DFT results

cubic AlCuPtTi (F4̄3m), in the TiNiCuAl lattice by MS-B86bl => density of states within about 0.2 eV of the Fermi level 0.337 states/eV per atom, mean Fermi velocity 2.682 10⁵ m/s